Calculated properties

D019 Fe3Ge (P63/mmc) by r2SCAN => net moment 1.9 μB per atom [lab value: saturation moment per atom = 1.65 μB (ε (hexagonal))]